Calculated properties

A Si dangling bond (backed by three Si, a model of the Pb1 centre) with added CH3 near the interface of SiO2/Si(001) interface (located in Si, interface 2 at a distance of 0.7 Å) was studied in HISS (remark: one site in one model; the site was built around H, so may be tight; a lower structure may be missing; not checked against measurements), where its passivation reaction energy (negative if exothermic) exchanging atoms with graphite and H2 molecules (Fermi level at mid-gap of Si) equals -1.90 eV and its energy of the passivation reaction consuming CH4 and liberating 1/2 H2, for a Fermi level in the middle of the Si gap (negative values exothermic) equals -0.45 eV. a Si dangling bond (backed by one Ge, one O and one Si) with added CH3 near the interface of HfO2/SiO2 on Si0.75Ge0.25(001) strained to Si (0.6 Å into the Si0.75Ge0.25 from interface 1, its upper (001) face against SiO2) was studied in HSE06 hybrid DFT (remark: one site in one model; the site was built around H, so may be tight; a lower structure may be missing; not checked against measurements), where its passivation reaction energy (negative if exothermic) exchanging atoms with graphite and H2 molecules (Fermi level at mid-gap of Si0.75Ge0.25) equals -1.58 eV and its passivation reaction energy (negative if exothermic) from CH4, releasing 1/2 H2 (Fermi level at mid-gap of Si0.75Ge0.25) equals -0.21 eV.